First-principles data

| Formula | Space group | System | Theory | Remark | Adsorption energy of S by RPBE [eV] |
|---|---|---|---|---|---|
| Ca2MgCu2 | C2/c | - | RPBE | −2.53 eV on another face | -2.26 |
| IrTh | Cmcm, no. 63 | (111)-oriented surface, slab: large | RPBE | - | -1.82 |
| Cu3Al | Pmmn | - | RPBE | - | -0.953 |
| SmNi2Sn2 | P4/nmm | - | RPBE | - | -2.20 |
| LiRh3Zn4 | I4/mmm, no. 139 | - | RPBE | −2.32 eV and −1.22 eV on other faces | -0.99 |
| Al2Pd5Y | I4/mmm, no. 139 | (114)-oriented surface, slab: large | RPBE | - | -1.60 |
| AsBeZr2 | P21/m, no. 11 | (10-1)-oriented surface, slab: large | RPBE | - | -3.74 |
| B2Pd7Sr3 | R-3m, no. 166 | (0001)-oriented surface | RPBE | - | -1.86 |
| Cu3LaSi2 | C2/m, no. 12 | - | RPBE | −1.79 eV on another face | -2.12 |
| AlCoMn2 | F-43m, no. 216 | (110)-oriented surface, slab: large | RPBE | - | -2.30 |
| L12 GeNi3 | Pm-3m, no. 221 | (111)-oriented surface, slab: large | RPBE | - | -1.519 |
| CuDy3Ni3 | Cmcm, no. 63 | (010)-oriented surface, slab: large | RPBE | - | -2.67 |